Al$_2$InMgSr (Imm2, No. 44) by SevenNet-l3i5 (machine-learned potential) (remark: without LO-TO splitting) → highest-frequency Γ mode without LO–TO splitting 265 cm-1
VInO$_2$ (R$\bar{3}$m, No. 166), +1.5% [0001]/[1$\bar{1}$00] shear strain by PBEsol (remark: without LO-TO splitting) → highest-frequency Γ mode without LO–TO splitting 486 cm-1
AlBAs$_2$ (P$\bar{4}$m2, No. 115), biaxially strained by -1.5% in the (001) plane by PBEsol (remark: without LO-TO splitting) → highest-frequency Γ mode without LO–TO splitting 635 cm-1
Sn$_7$C (Pmm2, No. 25) by HSE06 (remark: without LO-TO splitting) → highest-frequency Γ mode without LO–TO splitting 523 cm-1
Al$_3$InN$_2$As$_2$ (P3m1, No. 156), pressure: 10 GPa by PET-MAD-S 1.6 (machine-learned potential) (remark: without LO-TO splitting) → highest-frequency Γ mode without LO–TO splitting 763 cm-1
Rb$_2$AsAgCl$_6$ (Fm$\bar{3}$m, No. 225), same cell size and shape as Rb$_2$ScAgCl$_6$ by HSE06 (remark: without LO-TO splitting) → highest-frequency Γ mode without LO–TO splitting 275 cm-1
AlVO4 (F-43m) by BLYP (remark: without LO-TO splitting) → highest-frequency Γ mode without LO–TO splitting 1004 cm-1
ZnLa$_2$Ca (P4/mmm, No. 123), +1.6% (100) biaxial strain, out-of-plane dimension fixed by PBEsol (remark: without LO-TO splitting) → highest-frequency Γ mode without LO–TO splitting 136 cm-1
Heusler TiCo2Al (Fm-3m), +3.6% biaxial strain in the (001) plane, other dimensions held by SevenNet-0 (machine-learned potential) (remark: without LO-TO splitting) → highest-frequency Γ mode without LO–TO splitting 227 cm-1
B2 AlPd (Pm$\bar{3}$m, No. 221), +1.12% [110]/[001] shear strain by AM05 (remark: without LO-TO splitting) → highest-frequency Γ mode without LO–TO splitting 252 cm-1
NaK$_2$RbBr$_4$ (P2/m, No. 10), biaxially strained by -1.5% in the (001) plane by r2SCAN (remark: without LO-TO splitting) → highest-frequency Γ mode without LO–TO splitting 152 cm-1
Al$_2$AgLiTe$_4$ (I$\bar{4}$, No. 82) by PET-OMAD-S (machine-learned potential) (remark: without LO-TO splitting) → highest-frequency Γ mode without LO–TO splitting 332 cm-1